Simulation summary

Compound & Space group & Method & Tuned fraction of short-range exact exchange [%] & Quadratic spread of the Wannier function used to tune the functional [Å²] \\
\hline
SrBiS2F & P4/nmm & an optimally tuned hybrid (PBE-based) & 28.8 & 2.28 \\